Calculated properties

At the r2SCAN level, a Zn atom (bonded to 4 O; 2.42 Å from the defect) at interstitial H (charge +1; as a hydroxyl; nearest metals Zn at 2.4 Å, Ga at 2.5 Å, In at 2.8 Å, In at 2.9 Å and Zn at 2.9 Å) in non-crystalline InGaZnO$_{4}$ (remark: not checked against measurements; a learned potential made the glass; includes a lasting rearrangement of the glass; without the cell's charged background, about 0.2 eV higher per unit of positive charge; with the core hole its sign may differ) shows an initial-state Zn 1s binding-energy shift (relative to its element's mean in the defect-free film) of 0.20 eV and an initial-state Zn 1s binding-energy shift (relative to the same atom without the defect) of 0.12 eV.